Q: What does r²SCAN+rVV10 with HSE06 band edges give for CuAu (101) on zircon-type YPO4 (100)?
A: The n-SBH is 3.70 eV.

Q: What does r²SCAN+rVV10 give for CoAl (110) on rock salt-type LiCl (110)?
A: The interface spacing is 2.45 angstrom.

Task: estimate the r²SCAN+rVV10 with HSE06 band edges result for the Ca2Sn (001)/BaO2 (001) heterojunction.
Answer: ΔEv (Ca2Sn relative to BaO2) 2.77 eV and ΔEc (Ca2Sn relative to BaO2) -0.71 eV

Q: What does r²SCAN with HSE06 band edges give for the AlAs (001)/ScSi interface (remark: this method failed a lab check: a barrier's change between two contacts on one III–V crystal; this method failed a lab check: a barrier's change between two nitrides or other such compounds on Si or Ge)?
A: The n-SBH is 0.68 eV and the p-SBH is 1.31 eV.

Q: What does r²SCAN+rVV10 give for the SiC (110) [F-43m]/BP (110) heterojunction (remark: this method missed its lab check)?
A: The ΔEc (SiC relative to BP) is -1.25 eV.

Task: estimate the r²SCAN+rVV10 result for Cr (111) on SrZn2As2 (0001) (remark: this method failed a lab check: work of separation).
Answer: work of separation (WoS) 2.67 J/m^2

Q: What does DFT (r2SCAN) give for the 6H-SiC (0001)/MoRh3 interface?
A: The interfacial energy per unit area (γ_int) is 0.21 J/m^2.

Q: What does r²SCAN+rVV10 give for Fm-3m Pd(110) on F-43m GaP(110) (remark: this method failed a lab check: work of separation)?
A: The work of separation (WoS) is 2.67 J/m^2.

Task: estimate the DFT (r2SCAN) result for Er0.5Mg0.5O0.91N0.23 on top of monolayer WSe2 (remark: a learned potential made the glass; this method failed its lab check).
Answer: dielectric film density 6.440 g/cm^3 and gate dielectric optical permittivity ε_opt 3.927

Q: What does r²SCAN+rVV10 give for P63/mmc BN(0001) on C2/c Nb2O5(001)?
A: The work of separation (WoS) is 0.24 J/m^2, the shortest interatomic distance across the interface is 2.66 angstrom and the interface dipole (ID) is -0.12 eV.

Q: What does hybrid DFT (HSE06) give for Pt/GaN junction, Pt(311) on GaN(10-10), with Si_Ga at the interface (at a coverage of 2.02 × 10¹⁴ atoms cm⁻²) (remark: the reference site may not be converged; a lone dopant may differ; an idealized interface; the same calculation in r2SCAN failed its lab check on Si and Ge)?
A: The dopant energy at the interface relative to that in bulk GaN is -2.00 eV.

Task: estimate the r²SCAN with HSE06 band edges result for the Ge (110)/VIr interface (remark: this method failed its lab check).
Answer: n-SBH 0.59 eV and p-SBH 0.06 eV

Task: estimate the a dielectric-dependent hybrid with spin–orbit coupling result for BiAlO3/La0.5Bi0.5AlO3 on LSAT(001).
Answer: ΔEv (BiAlO3 relative to La0.5Bi0.5AlO3) 0.243 eV, calculated Eg(BiAlO3) 2.878 eV and calculated Eg(La0.5Bi0.5AlO3) 4.371 eV

Q: What does DFT (r2SCAN) give for As in place of Ge or Si at the interface of PtSi(110) on Si0.5Ge0.5(111) (1.25×10¹⁴ per cm²) (remark: a nearly equal site gives another shift; the Fermi level reaches a band edge; a lone dopant may differ; an idealized interface; this method failed its lab check)?
A: The n-type SBH is 0.66 eV and the barrier height for hole injection from the contact is -0.07 eV.

Q: What does r²SCAN+rVV10 with HSE06 band edges give for the ZnSnAs2 (100)/CuGaO2 (01-12) heterojunction?
A: The ΔEv (ZnSnAs2 relative to CuGaO2) is 1.21 eV and the ΔEc (ZnSnAs2 relative to CuGaO2) is -0.58 eV.

Q: What does r²SCAN+rVV10 give for TiO2 (101) [I41/amd] on P (010)?
A: The work of separation (WoS) is 0.33 J/m^2, the shortest interatomic distance across the interface is 2.98 angstrom and the interface dipole (ID) is 0.49 eV.

Task: estimate the HSE06 with spin–orbit coupling result for In0.625Al0.375As0.6875Sb0.3125/Al0.4375Ga0.5625Sb on InAs(001).
Answer: ΔEc (Al0.4375Ga0.5625Sb relative to In0.625Al0.375As0.6875Sb0.3125) 0.678 eV, ΔEv (In0.625Al0.375As0.6875Sb0.3125 relative to Al0.4375Ga0.5625Sb) -0.332 eV, calculated Eg(In0.625Al0.375As0.6875Sb0.3125) 0.767 eV and calculated Eg(Al0.4375Ga0.5625Sb) 1.113 eV

Q: What does r²SCAN with HSE06 band edges give for the AlGaN2 (0001)/GdB6 interface (remark: this method failed its lab check; 4f levels left out)?
A: The n-SBH is 0.38 eV and the p-SBH is 3.81 eV.

Q: What does HSE06 with spin–orbit coupling give for Cd0.0625Mg0.9375S/ZnSe on ZnSe(110)?
A: The ΔEc (ZnSe relative to Cd0.0625Mg0.9375S) is -0.461 eV, the ΔEv (Cd0.0625Mg0.9375S relative to ZnSe) is -1.480 eV, the calculated Eg(Cd0.0625Mg0.9375S) is 4.265 eV and the calculated Eg(ZnSe) is 2.323 eV.

Task: estimate the HSE06 with spin–orbit coupling result for the AlxGa1−xN (x = 0.5)/AlxGa1−xN (x = 0.625) interface, strained to AlN (0001).
Answer: ΔEc (Al0.625Ga0.375N relative to Al0.5Ga0.5N) 0.170 eV, calculated Eg(Al0.5Ga0.5N) 4.367 eV and calculated Eg(Al0.625Ga0.375N) 4.692 eV

Task: estimate the r²SCAN+rVV10 result for Fm-3m Co(100) on F-43m ZnS(100) (remark: this method failed a lab check: work of separation).
Answer: work of separation (WoS) 2.06 J/m^2

Q: What does DFT (r2SCAN) give for Ta alloyed with Mn (T = 400 K)?
A: The GB segregation free energy is -0.773 eV, the ΔE_seg (deepest site) is -0.768 eV and the lattice volume expansion per solute atom is -7.587 Å^3.

Task: estimate the r²SCAN+rVV10 with HSE06 band edges result for the SrSn2As2 (0001)/BaGeF6 (11-20) interface (remark: this method failed a lab check: a barrier's change between two metals on one substrate).
Answer: n-SBH 1.55 eV and p-SBH 7.01 eV

Q: What does r²SCAN+rVV10 with HSE06 band edges give for the SiO2 (100) [I-42d]/IrAs3 (110) heterojunction?
A: The ΔEv (SiO2 relative to IrAs3) is -4.91 eV and the ΔEc (SiO2 relative to IrAs3) is 2.19 eV.

Q: What does r²SCAN with HSE06 band edges give for the AlGaAs2 (001)/ScPt3 interface (remark: this method failed its lab check)?
A: The n-SBH is 0.47 eV and the p-SBH is 1.27 eV.

Q: What does r²SCAN+rVV10 with HSE06 band edges give for the ZnF2 (100)/AlAs (110) heterojunction?
A: The ΔEv (ZnF2 relative to AlAs) is -5.14 eV and the ΔEc (ZnF2 relative to AlAs) is -0.97 eV.

Task: estimate the r²SCAN+rVV10 with HSE06 band edges result for the TaC (100)/rhombohedral MoS2 (0001) interface (remark: this method failed a lab check: a barrier's change between two metals on one substrate).
Answer: n-SBH 0.33 eV and p-SBH 1.08 eV

Task: estimate the DFT (r2SCAN) result for TaRh3 on AlN(000-1).
Answer: interfacial energy per unit area (γ_int) 2.39 J/m^2

Task: estimate the r²SCAN+rVV10 result for Ir (111) on lithium niobate-type LiTaO3 (10−10) (remark: this method failed a lab check: a work of adhesion's change between two substrates).
Answer: interfacial cleavage energy 1.34 J/m^2, interfacial work of adhesion (bounded above by 2γ of the metal) 1.34 J/m^2 and equilibrium contact angle 123 deg

Task: estimate the DFT (r2SCAN) result for Ti in place of Mo at the interface of MoSi2(110) on Si(001) (1.12×10¹⁴ per cm²) (remark: another sort of site lies lower; an idealized interface; this method failed its lab check).
Answer: n-type SBH 0.57 eV and barrier height for hole injection from the contact 0.21 eV

Task: estimate the r²SCAN+rVV10 with HSE06 band edges result for the V3B4 (112)/Ag2GeS3 (100) interface (remark: this method failed a lab check: a barrier's change between two metals on one substrate).
Answer: n-SBH 1.05 eV and p-SBH 0.57 eV

Q: What does r²SCAN with HSE06 band edges give for the 6H-SiC (0001)/In interface (remark: this method failed its lab check)?
A: The n-SBH is 0.91 eV and the p-SBH is 2.00 eV.
As measured, In on SiC (6H) has a Schottky barrier for electrons of 0.84 eV (300 K, n-type, I-V).